First-principles data

Cl2HfS2, freestanding sheet by WC -> ionization energy 6.11 eV